Simulation summary

We ran rev-vdW-DF2 on the band of the bend of NH bonded to two Si (the highest in wavenumber of 4 such; one mode per cell) at the reacting site after the step N-H* + SiCl4 → N-SiCl3* + HCl on (0001) surface of β-Si3N4 bearing 6.0 NH2 and 6.0 NH per square nanometer (cell area 1.5 nm²) (remark: not checked against measurements; the product may have lower forms) and found that its infrared band strength per cell for out-of-plane polarisation is 110 km/mol. We ran r²SCAN on vanadium diffusion by exchange with a vacancy in HfN (hafnium nitride) (No. 225) (on the Hf sublattice, in a pair with one Hf vacancy) and found that its Q_B(V, TS) from Bader charge analysis is 1.18 e, its transition-state vanadium magnetic moment is 1.24 Bohr magnetons, its relaxation volume at the saddle point is 1.4 Å³, its d_min(V-N) at the TS is 2.06 Å and its d_min(V-Hf) at the TS is 2.61 Å. We ran B2GP-PLYP-D3(BJ)//ωB97X-D3(BJ) on the gas-phase ion-pair formation e⁻ + Fe(CO)3(thf) → Fe(CO)3⁻ + THF⁺ + e⁻ (thf: tetrahydrofuran) (remark: not checked against measurements; spin-contaminated; a ground state's spin is unsure) and found that its thermochemical threshold at 0 K is 8.47 eV. When the reaction Mo(cyclo[CCHCHCHCHCH])* → Mo* + cyclo[CCHCHCHCHCH]* on Mo(321) precovered with 7.2 C per nm² (1.11 nm² cell) is calculated with optB88-vdW//rev-vdW-DF2 (remark: the same calculation in rev-vdW-DF2 missed its lab check on clean surfaces' barriers; the surface itself rearranges; the layer rearranges into a higher form than its reference, and a lower one may exist; the barrier may be far too high, as the path may not begin at the reactant's lowest pose), the activation energy from the adsorbed reactant is 1.62 eV.